DFT results

compound; symmetry; theory; formation energy [eV/atom]
KLiWO4 (potassium lithium tungsten oxide); I-4, #82; r2SCAN meta-GGA; -2.3